We ran RPBE on r²SCAN geometries on a single interstitial Al atom in a-Ta50Si20N30 (relaxation started from the biggest holes in the network, averaged over sites) (remark: not checked against measurements; a learned potential made the glass) and found that its solution energy with respect to elemental bulk Al is 0.63 eV.
We ran ωB97X-D3(BJ) on gaseous EtCp (name: ethylcyclopentadienyl radical) and found that its C-H bond length (min.) is 1.090 angstrom, its maximum C–H bond length is 1.106 angstrom, its C-C bond length (min.) is 1.361 angstrom and its longest bond distance R(C–C) is 1.526 angstrom.
We ran a collision-limit estimate on ωB97M(2)//PBE0-D3(BJ) on the gas-phase reaction YCp3(thf) → YCp3 + THF (thf: tetrahydrofuran) (remark: not checked against measurements; at the collision or kT/h limit) and found that its log10 k∞ (s⁻¹), upper bound, 400 °C is 13.1.
When Ge on Ga's site next to O on N's site in wurtzite GaN [P63mc] (charge 0, Cs symmetry, local vibrational mode: the only one, in a phonon gap) is calculated with DFT-r2SCAN, the proportion of the vibrational mode's kinetic energy localised on the oxygen of the defect is 0.20, the fraction of the mode's kinetic energy on a Ga atom 1.89 Å from the defect's O atom (larger fraction of 2 such atoms) is 0.13, the lesser of the fractional contributions to the mode kinetic energy from the 2 Ga neighbours 1.89 Å away from the O of the defect is 0.12 and the kinetic energy fraction of the mode localized on a Ga neighbor at 1.88 Å from the defect O is 0.09.
We ran r²SCAN+rVV10 on P21/c-phase Hf0.5Zr0.5O2 with an uncompensated oxygen-vacancy concentration of 1.56% of oxygen sites (epitaxially strained to the (001) plane of the polar phase at +2% biaxial strain, in its own lowest-energy orientation, single Hf16Zr16O63 SQS) and found that its β is 99.6 deg, its cell volume normalised by the number of cation sites is 34.83 Å3 and its average in-plane normal stress, (σ1 + σ2)/2, tension positive is 0.0 GPa.
When the Cu monomer on monolayer MoTe2 is calculated with rev-vdW-DF2 (remark: the same calculation in r2SCAN+rVV10 missed its lab check on barriers), the activation energy for adatom hopping along the easiest direction is 0.219 eV.
We ran a mean-field microkinetic model on r²SCAN+rVV10//rev-vdW-DF2 (worse than guessing on published processes) on the RhCp(C2H4)2/NH3 thermal ALD process for Rh on Rh(111) (doses: 10 Pa for 2 s then 100 Pa for 10 s, with 5 s purges) (remark: this model missed its lab check; the model has no sink for the precursor's carbon, so any that stays limits growth; the slab's lower magnetic state isn't used; no growth of Rh, with solid C favoured; that may be false, as this functional puts deposition too far uphill) and found that its net GPC (Rh, 100 °C) is 0.00 atoms/nm² and its net GPC (Rh, 300 °C) is 0.00 atoms/nm².
We ran optB88-vdW//rev-vdW-DF2 on the elementary step TiI4* + AlH3* → AlH3I* + TiI3* on the Al-terminated (110) surface of γ-TiAl (remark: this method puts whole depositions too far uphill; an adsorbed state has a lower form, perhaps behind a barrier; a bond is so stretched that an adsorbate may be little more than its pieces) and found that its energy change of the surface reaction, each species adsorbed on its own is -1.83 eV.
We ran transition-state theory on optB88-vdW//r²SCAN+rVV10 on H2 adsorbed on β-Si3N4(0001) with 6.0 OH and 6.0 NH per nm², carrying the product of O-H* + MoOF4 → O-MoOF3* + HF (A = 1.50 nm² per cell) (remark: not checked against measurements; the precursor's own reaction is doubtful; the slab has a lower form) and found that its lg(k_des/s⁻¹), molecular desorption, T = 450 °C is 13.1.
We ran rev-vdW-DF2 on the reaction Si2Cl6* → SiCl2SiCl3* + Cl* on Si-terminated Mo3Si(110) (remark: DFT didn't follow the whole path) and found that its Si-Cl bond length in the transition state (breaking bond) is 2.13 angstrom, its transition-state imaginary-mode wavenumber with immobile slab atoms, sign dropped is 36 cm⁻¹, its Q_ads^TS (Bader, net) is -0.31 e and its ZPE(TS) − ZPE(reactant state) is -0.01 eV.
When a C atom (in CH3; bonded to 3 H, and to Si of the surface) of reacted AlMe2Cl (split into CH3AlCl (on O) and CH3 (on Si)) on dried amorphous SiO2 surface with strained, exposed Si and a free OH density of 1.4 nm⁻² (adsorbate coverage of 0.69 per nm²) is calculated with PBEsol ΔSCF on r²SCAN+rVV10 geometries (remark: its lab check passed, but had no case like this; one small patch, and a learned potential made the glass; the surface is metastable, as it has a lower form; other products may be lower), the carbon 1s ionisation energy referred to the adsorbate-free surface's vacuum level after calibration against a single measured line is 290.54 eV.
We ran DFT-r2SCAN on a dangling bond on an As atom bonded to two Ga and one Al, close to the interface of As-terminated GaAs(001) with Al2O3 (1.0 Å into the GaAs from interface 2, the lower As-terminated (001) face of GaAs against Al2O3, total charge 0, reaction: As• + H2O → As-OH + H) (remark: one path at one site in one model; the released atom ends up bonded, not free; an end point may not be fully relaxed; more than one step, with one saddle converged; the products have a lower arrangement; not checked against measurements) and found that its reverse reaction barrier is 0.03 eV.